Simulation summary

Calculations on HfPdIn in Cmcm with HSE (remark: doubtful: it includes the strain energy of another functional's geometry) yield a formation energy of -0.61 eV/atom.
With HSE, we obtain for TiAuAl in F4̄3m (with the lattice vectors of HfAuAl) a theoretical smallest direct gap of 1.160 eV.
Calculations on Pt₃SeS₃Te₂ in P3m1 (+2.4% (0001) biaxial strain, out-of-plane dimension fixed) with MS-PBEl yield a density of states within about 0.2 eV of the Fermi level of 0.372 states/eV per atom.
Calculations on Na₃In₃SeS₅ in P31m (0.5 GPa) with GGA-PBEsol yield a lowest optical phonon at the zone centre (negative if imaginary) of 81.08 cm⁻¹.
With GGA-PBEsol, we obtain for Cd₂AlNO₂ in Cmc2₁ a volume of 13.7 Å³/atom.
With r²SCAN, we obtain for Nb₃Ru₄Cu in I4/mmm ((001)-plane biaxial strain: -3.6%) a volume of 14.6 Å³/atom.
With MACE-MPA-0 (machine-learned potential), we obtain for K₂CdTiO₄ in I4̄ (remark: doubtful: it relaxed to a cell whose proportions differ from the given one's by over 8%) a volume of 18.6 Å³/atom.
With HSE, we obtain for ordered Sc₀.₅Ga₀.₂₅Al₀.₂₅N in P4/mmm a lattice constant a of 3.068 Å, a lattice constant c of 8.709 Å, a density of 4.915 g/cm³, a mean distance to the nearest neighbour of 2.137 Å, a shortest distance from Sc to its first shell of neighbours of 2.147 Å and a longest distance from Sc to its first shell of neighbours of 2.207 Å.
Calculations on Cd₅MgSTe₅ in P3m1 with r²SCAN yield a volume of 33.3 Å³/atom.
Calculations on Ba6ZrTe3Se5 in Fmm2 with MACE-MPA-0 (machine-learned potential) yield a shear modulus (Hill average) of 18.86 GPa, a Young's modulus (Hill average) of 47.30 GPa, a Poisson's ratio (Hill average) of 0.254, a longitudinal speed of sound in a polycrystal of 3.503 km/s, a transverse speed of sound in a polycrystal of 2.012 km/s and an elastic Debye temperature of 194.2 K.
With Stillinger-Weber (force field), we obtain for ordered ZnS₀.₅Te₀.₅ in R3m a volume of 24.1 Å³/atom.
With r2SCAN+D3(BJ)+SOC, we obtain for Ti₂NbMoN₂ in Imm2 (with the lattice vectors of Ti₂VMoN₂) a density of states within about 0.2 eV of the Fermi level of 0.452 states/eV per atom.
Calculations on MnCrB2 in Amm2 (on the lattice of WCrB2) with HISS (remark: doubtful: the cells may be in different spin or electronic states, so their differences needn't come from the stated change) yield a spin polarisation near the Fermi level of 34.06 %.
Calculations on RaInO₆I in P312 with HSE yield a theoretical smallest direct gap of 3.968 eV.
With LDA (VWN), we obtain for LiRhO2 in R3m a theoretical band gap of 1.10 eV.
Calculations on Sc2TaNbO8 in P-1 with HSE yield a volume of 11.8 Å³/atom.